## Na2Li2TeSe3 (P3m1)
DFT-PBE results
ρ: 3.622 g/cc
⟨d_NN⟩: 2.745 Å
lattice parameter a: 4.552 Å
c-axis lattice parameter: 10.85 Å
mean first-shell distance at the Te site: 2.646 Å

## GeBiSbS4 (R3m), +1% biaxial strain in the (0001) plane
DFT (LDA) results
calculated energy band gap: 0.3 eV

## vanadium tin antimonide V6SnSb (Pm-3), +2% biaxial strain in (110), no Poisson relaxation
DFT-PBE results
electronic density of states near the Fermi level (within about 0.2 eV): 0.996 states/eV per atom
total energy per atom referenced to zero strain: 12.91 meV atom⁻¹
mean biaxial stress (tension positive): 6.710 GPa

## Nb3AsP2 (Imm2)
DFT-PBE results
formation energy per atom: -0.9 eV atom⁻¹